PBE+D3(BJ) predicts that Ga2TeSe (space group P63mc) has a formation energy per atom of -0.41 eV per atom. MACE-MPA-0 (machine-learned potential) gives Al2InGaN2As2 (space group Cmm2) (remark: doubtful: it relaxed to a cell whose proportions differ from the given one's by over 8%) a formation energy per atom of -0.38 eV per atom. PET-OMat-S (machine-learned potential) predicts that Ni2InSb (space group Pmn21) (remark: doubtful: it relaxed to a cell whose proportions differ from the given one's by over 8%) has a formation energy per atom of -0.14 eV per atom. PBE+D3(BJ) gives RbO3 (space group I4/mcm) (remark: doubtful: it includes the strain energy of another functional's geometry) a formation energy per atom of -0.63 eV per atom. LDA+SOC gives V2W2S7Se (space group Pm) (remark: doubtful: it includes the strain energy of another functional's geometry) a formation energy per atom of -0.97 eV per atom. PBEsol predicts that CSi2 (space group Cm) has a formation energy per atom of 0.22 eV per atom. r2SCAN predicts that Ti3W2Si3 (space group P63/mcm) has a formation energy per atom of -0.59 eV per atom. PBEsol predicts that PdSeS (space group Pca21) has a formation energy per atom of -0.30 eV per atom.